DFT-PBEsol run on W3Ge2Si4 (space group C2/m, #12), (001)-oriented surface, film 13.5 angstroms in thickness finished: density of states within about 0.2 eV of the Fermi level = 0.476 states/eV per atom
DFT-PBEsol run on ordered Zr0.5Ti0.5O2 (space group C2/m, #12) finished: volume = 13 Å³ per atom
DFT (LDA) run on Ge3C (space group R3m), (11-20) surface, 7.1 Å film finished: work function = 4.5 eV
RPBE run on ε-Ag3Sn (space group Pmmn), (100) surface, 12.2 Å film finished: work function = 4.3 eV
DFT-PBEsol run on Bi3SbS3Te3 (space group Cm, #8), (010)-oriented surface, film 4.2 angstroms in thickness finished: ionization potential = 5.2 eV
hybrid DFT (HSE06) run on AlGaAsSb (space group Pmm2, #25), Fe incorporated on the Ga sublattice (Fe_Ga), 25% Fe doping (remark: doubtful: the k-mesh, or the interpolation on it, may be too coarse) finished: net spin moment of the cell = 3 μB
DFT (LDA) run on ReW2 (space group Fmmm, #69) finished: volume = 15 Å³ per atom
hybrid DFT (HSE06) run on PbGeSSe (space group Pmn2_1, #31), (100)-oriented surface, film 6.1 angstroms in thickness finished: electron affinity = 3.8 eV
DFT-PBE run on Zn2MgCdSe2Te2 (space group Cmm2, #35), neutral Zn monovacancy (V_Zn), 32 atoms/cell (remark: doubtful: the moment doesn't fit the electron count, so bands are partly filled on this k-mesh) finished: net spin moment of the cell = 0.506 μB, largest spin moment on one atom = 0.047 μB
PBE+D3(BJ) run on H2CuSO5 (space group P-1, #2), isolated sheet, 2-layer stack finished: height between the outermost atoms = 10.35 Å, mean spacing of the layers = 5.070 Å
DFT (LDA) run on Al2B3N5 (space group Cm, #8), neutral Al monovacancy (V_Al) (site 2 of 2), 30-atom cell, μi = μi(pure element) (remark: doubtful: it includes the strain energy of another functional's geometry) finished: formation energy = 7.5 eV
PET-OMAD-S (machine-learned potential) run on PdPtGeSi (space group Pmc2_1, #26), (010)-oriented surface, film 6.1 angstroms in thickness finished: surface energy = 1.7 J/m²
DFT (r2SCAN) run on AlGaO3 (space group R32, #155), Zr incorporated on the Al sublattice (Zr_Al), 1-in-8 replacement finished: substitution energy = 2.6 eV
DFT-PBEsol run on IrWO4 (space group P-42_1m, #113) finished: density of states within about 0.4 eV of the Fermi level = 0.460 states/eV per atom
DFT-PBE run on WMoSi4 (space group P2), neutral Mo vacancy (site 2 of 2), 36-atom cell finished: calculated gap between filled and empty levels = 0.000 eV
DFT-PBE run on LiLaTiO4 (space group P4/nmm), (100) surface, 5.6 Å film finished: ionization potential = 4.6 eV
MACE-MPA-0 (machine-learned potential) run on Bi2Pt2YGd (space group R3m, #160), Sr incorporated on the Y sublattice (Sr_Y), 1-in-4 replacement finished: substitution energy = 1.0 eV
DFT-PBEsol run on ordered W0.75Mo0.25O3 (space group P4, #75), neutral Mo-on-W antisite defect (Mo_W) (site 3 of 3), 32-atom cell, μi = μi(pure element) finished: formation energy = 0.8 eV
DFT-PBEsol run on barium selenite (space group P2_1/m, #11) finished: highest zone-centre vibration of the computed cell = 780.6 cm⁻¹
PBE+D3(BJ) run on Na2CsBO3 (space group Pmmn, #59), (100)-oriented surface, film 14.7 angstroms in thickness finished: electron affinity = 2.1 eV
PET-OMat-S (machine-learned potential) run on Rb2PdHgI6 (space group I4/mmm) finished: volume = 44 Å³ per atom
RPBE run on PdCo3 (space group Pmm2, #25), Cu incorporated on the Co sublattice (Cu_Co) (site 3 of 3), 16.7% Cu doping finished: density of states within about 0.4 eV of the Fermi level = 0.961 states/eV per atom, spin polarisation near the Fermi level = -65.60 %, net spin moment of the cell = 8.887 μB, largest spin moment on one atom = 1.761 μB
PBE+D3 run on rhombohedral LaAlO3 (space group R-3c), (11-20) surface, 8.0 Å film finished: calculated band gap = 3.8 eV [experiment: bulk LaAlO3 (perovskite, R-3c): band gap = 5.6 eV]
revPBE run on CoIrSi2 (space group P2_1, #4), (100)-oriented surface, film 13.7 angstroms in thickness finished: work function = 4.5 eV
DFT-PBEsol run on Al6Ga (space group C2/m, #12), (100)-oriented surface, film 14.1 angstroms in thickness finished: density of states within about 0.2 eV of the Fermi level = 0.423 states/eV per atom
DFT-PBEsol run on AgFe3 (space group Pm-3m, #221), neutral Ag monovacancy (V_Ag), 32 atoms/cell finished: mean outward shift of the defect site's first shell of neighbours = -0.086 Å, largest shift of a host atom = 0.086 Å
DFT-PBEsol run on Ti2CN (space group R-3m, #166), (10-10)-oriented surface, film 4.3 angstroms in thickness finished: surface energy = 3.6 J/m²
r2SCAN+rVV10 run on ordered In0.25Ga0.75N (space group P6_3mc, #186), neutral interstitial N (N_i), 48 atoms/cell finished: net spin moment of the cell = 1 μB, largest spin moment on one atom = 0.247 μB
DFT (LDA) run on Rh6B2Sn5 (space group P-62m, #189), O incorporated on the B sublattice (O_B) (site 1 of 2), 1-in-4 replacement (remark: doubtful: it includes the strain energy of another functional's geometry) finished: substitution energy = 1.4 eV
DFT-PBEsol run on SiGe (space group P-3m1), neutral Ge-on-Si antisite (next to 4 Si), under -1.2% of biaxial strain in the (0001) plane, 32-atom cell, Si-rich finished: formation energy = 0.0 eV
optB88-vdW run on titanium dioxide (space group Pnma, #62), neutral O monovacancy (V_O) (3-fold site), 24-atom cell, O-rich growth conditions (remark: doubtful: it includes the strain energy of another functional's geometry) finished: formation energy = 5.4 eV
DFT-PBEsol run on β-silicon nitride, (0001)-oriented surface, film 4.4 angstroms in thickness finished: calculated band gap = 1.3 eV [experiment: bulk Si3N4 (amorphous): band gap = 5.0 eV (298 K)]